DFT results

SrIrSn2Ge (space group I4mm)
functional: r²SCAN
compression modulus: 77 GPa

Ir1 La5 S4 (space group I4/m, #87)
functional: r2SCAN+rVV10
CIELAB lightness L*: 52
color coordinate a*: 11
CIE b*: -15
CIELAB chroma: 19

Ir2 Sc1 Zr2 (space group Cmcm, #63)
functional: r²SCAN
total spin moment (SOC included): 0.28 μB per formula unit

Rb3Pr3P4S16 (space group P-1)
functional: r2SCAN+rVV10
dNN(P–S): 2.01 Å
dNN(Pr–S): 2.84 Å
dNN(Rb–S): 3.29 Å

CaMgTi2O6 (space group C2/c)
functional: HSE
calculated Eg: 5.41 eV

C1 K2 N4 O5 (space group P2₁/c, #14)
functional: r²SCAN
2p orbital population per O atom (occupied states): 4.6
oxygen 2p band centre (filled states only, valence band top at zero): -2.84 eV

Nb1 Si1 V1 (space group Pnma, #62)
functional: r²SCAN
absolute value of eQV_zz/h at the vanadium nucleus: 3.60 MHz
highest V NQR frequency: 0.770 MHz
principal component of the electric field gradient at the silicon site: -1.35 ×10²¹ V/m²
asymmetry parameter of the electric field gradient at Si: 0.42

Br3 Cl1 Pa1 (space group Cmcm, #63)
functional: HSE
calculated direct gap Eg^dir: 2.97 eV

Ta2MnCo9 (space group P4/mmm)
functional: r²SCAN
resistivity–mean free path product along the worst axis: 23.0 ×10⁻¹⁶ Ω m²
current spin polarisation P: 1 %

C20H12FeN8Pd (space group P-1)
functional: r2SCAN+rVV10
mh* (DOS): 5.0 m0
effective density of states in the valence band at room temperature: 2.8e+20 cm^-3
VB1–VB2 splitting: 0.00 eV

manganese disulfide (space group P2₁/m, #11)
functional: r2SCAN+rVV10
mh* (DOS): 1.0 m0
effective density of states in the valence band at room temperature: 2.5e+19 cm^-3
energy separation to the next valence band of the same spin: 0.02 eV

Sn1 Sr5 Te6 (space group C2/m, #12)
functional: r2SCAN+rVV10
compression modulus: 38 GPa